Calculated properties

## Mg2ZrTiO6 (R3)
rSCAN results
remark: doubtful: it includes the strain energy of another functional's geometry
energy of mixing from MgTiO3 and MgZrO3 in the R3c structure: 13.12 meV/atom